DFT results

PBEsol molecular dynamics gives one impact of a neutral 5 eV Cl atom on single-layer WS2 (0 K slab, normal-incidence trajectory whose line lies 0.49 Å from S at the top and 1.42 Å from W 1.6 Å under the top) (remark: not checked against measurements; one trajectory, not a mean) a greatest depth of the Cl (below the host's highest atom, negative above it) of -1.31 Å and a greatest recoil energy of any of the slab's atoms of 2.60 eV.